DFT results

A Sn substitutional on In in AgInTiZn (P4mm) (substitution level 1/8) was studied in HSE06, where its DOS near EF (about ±0.4 eV) equals 0.398 states/eV per atom.
A Nb substitutional on Ti in B4TiZr (P6/mmm) (doped with 25% niobium) was studied in PBEsol, where its DOS near EF (about ±0.4 eV) equals 0.158 states/eV per atom.
A neutral Pd vacancy in Ba5Pd2Au (Fmmm) (32-atom cell, from the pure elements) was studied in MACE-MPA-0 (machine-learned potential), where its energy of formation equals 1.48 eV.
A Ta substitutional on Hf in HfPd4Pt3 (C2/m) (substitution level 1/4) was studied in HSE06, where its substitution energy equals 1.17 eV.